Calculations on a Ga atom (bonded to 4 O; to 5 O without the defect; 2.21 Å from the defect) at an O vacancy (charge 0; the missing O was bonded to 3 Ga; nearest metals Ga at 1.5 Å, Ga at 1.6 Å, Ga at 2.2 Å, Ga at 3.1 Å and Zn at 3.5 Å) in amorphous Ga-Zn oxide (Ga:Zn = 5:1) with HSE06 on r2SCAN geometries (remark: such values missed their lab check; a learned potential made the glass) yield a ⁷¹Ga quadrupolar coupling constant C_Q of -26.1 MHz. Calculations on a Ga atom (with a share of the trapped electrons; neighbours O at 1.84, 1.91 and 1.96 Å; nearest metal Ga at 2.54 Å; 3.81 Å from the defect) at an O vacancy holding one H (charge -1; as H on metal; the missing O was bonded to 2 In and 2 Ga; nearest metals Ga at 1.7 Å, Ga at 1.9 Å, In at 2.9 Å, In at 3.4 Å and In at 3.4 Å) in amorphous mixed oxide of indium, gallium and zinc in the atomic proportions 3:2:1 with LAK on r2SCAN geometries (remark: such values missed their lab check; a learned potential made the glass; it may ionize in a larger cell; metals trap two of the electrons, and in HSE06 such forms are almost never as stable as charge +1; includes a lasting rearrangement of the glass) yield a ⁷¹Ga quadrupolar coupling constant C_Q of 15.6 MHz and an electric-field-gradient (EFG) asymmetry η of 0.63. Calculations on a Ga atom (bonded to 4 O at 1.81 to 1.87 Å) in non-crystalline Ga$_2$O$_3$ (quenched sample no. 8, free of defects) with HSE06 on r2SCAN geometries (remark: such values missed their lab check; a learned potential made the glass) yield a ⁷¹Ga quadrupolar coupling constant C_Q of 16.3 MHz. With r²SCAN, we obtain for a Ga atom (bonded to 5 O; 3.38 Å from the defect) at interstitial H (charge -1; as H on metal; nearest metals Ga at 1.5 Å, In at 2.3 Å, Ga at 3.2 Å, In at 3.3 Å and Ga at 3.3 Å) in a-In-Ga-O (cation ratio In:Ga = 1:1) (remark: such values missed their lab check; a learned potential made the glass; usually not the lowest form at this charge; the sign means little, as η is near 1) a ⁷¹Ga quadrupolar coupling constant C_Q of -14.9 MHz and an electric-field-gradient (EFG) asymmetry η of 0.90. With r²SCAN, we obtain for a Ga atom (bonded to 4 O at 1.82 to 1.90 Å) in amorphous mixed oxide of indium, gallium and zinc in the atomic proportions 2:1:3 (quenched sample no. 6, free of defects) (remark: such values missed their lab check; a learned potential made the glass) a ⁷¹Ga quadrupolar coupling constant C_Q of 20.3 MHz and an electric-field-gradient (EFG) asymmetry η of 0.13. With HSE06 on r2SCAN geometries, we obtain for a Ga atom (with a share of the trapped electrons; neighbours O at 1.85 and 1.87 Å; H at 1.68 Å; nearest metal In at 2.62 Å; 1.59 Å from the defect) at an O vacancy with one H 2.7 Å away (charge -1; as H on metal; the missing O was bonded to 1 In, 1 Ga and 1 Zn; the metals nearest to the vacant site are In at 1.3 Å, Ga at 1.6 Å, Zn at 2.7 Å, In at 3.1 Å and Ga at 3.4 Å) in a-InGaZnO$_4$ (cooling rate 270 K/ps) (remark: such values missed their lab check; a learned potential made the glass; metals trap two of the electrons, and in HSE06 such forms are almost never as stable as charge +1) a ⁷¹Ga quadrupolar coupling constant C_Q of 17.4 MHz and an electric-field-gradient (EFG) asymmetry η of 0.84. With r²SCAN, we obtain for a Ga atom (bonded to 4 O at 1.82 to 1.86 Å) (the 2nd highest in coupling of 3 such) in amorphous mixed oxide of indium, gallium and zinc in the atomic proportions 1:4:1 (quenched sample no. 5, free of defects) (remark: such values missed their lab check; a learned potential made the glass) a ⁷¹Ga quadrupolar coupling constant C_Q of 13.1 MHz and an electric-field-gradient (EFG) asymmetry η of 0.24. Calculations on a Ga atom (with a share of the trapped electrons; neighbours O at 1.90, 2.00 and 2.06 Å; H at 1.79 Å; nearest metal In at 2.75 Å; 1.5 Å from the defect) at an O vacancy holding one H (charge -1; as H on metal; the missing O was bonded to 2 In and 1 Ga; nearest metals Ga at 1.5 Å, In at 2.0 Å, In at 2.6 Å, In at 3.2 Å and Ga at 3.2 Å) in a-In-Ga-O (cation ratio In:Ga = 2:1) with LAK on r2SCAN geometries (remark: such values missed their lab check; a learned potential made the glass; it may ionize in a larger cell; metals trap two of the electrons, and in HSE06 such forms are almost never as stable as charge +1) yield a ⁷¹Ga quadrupolar coupling constant C_Q of -13.6 MHz and an electric-field-gradient (EFG) asymmetry η of 0.37.